According to rVV10, Sn3S4Te2 in C2/m has a density of 4.928 g/cm3, an average distance from each atom to its closest neighbor of 2.696 Å, a lattice constant a of 14.70 Å, a lattice parameter b of 3.885 Å, a c-axis length of 8.991 Å and an angle β between the conventional lattice vectors a and c of 104.0 °.
At the PBEsol level, the Mg3RhAg2(10-10) surface in P-3m1, trigonal (11.8 Å thick) shows a surface energy γ of 1.35 J/m².
According to PET-MAD-S 1.6 (machine-learned potential), a F-for-N substitution (F_{N}) in Ti4N in Cmmm, orthorhombic (1 out of 6) has an energy of substitution of 0.13 eV.
At the r2SCAN+SOC level, the Hf3Au2CuAl3(10-10) surface in P-62m, hexagonal (17.5 Å thick) shows an electron work function of 4.11 eV.
According to LDA, Ba3Ti2PbO9 in P-3m1, trigonal has a calculated largest Eg near the Fermi energy of 2.040 eV and a calculated HOMO-LUMO gap of 2.040 eV.
According to PBEsol, InTeS in Cmcm, orthorhombic has a lattice constant a of 3.969 Å, a lattice parameter b of 13.95 Å, a c-axis length of 5.576 Å, a density of 5.906 g/cm3, an average distance from each atom to its closest neighbor of 2.686 Å and a shortest interatomic contact of 2.604 Å.
At the PBEsol+DMFT level, a neutral Ni-on-Au antisite in ScNi4Au in F-43m (24-atom cell) shows a largest screened d-shell local moment in the paramagnetic phase of 0.536 μB and a maximum short-time (τ = 0) d-shell moment of 1.039 μB.
At the PBEsol level, ZnInGaSe2Te2 in C2, monoclinic (remark: doubtful: the result may have an error that comes from the set-up or the analysis) shows an electron band mass of 0.15 m₀.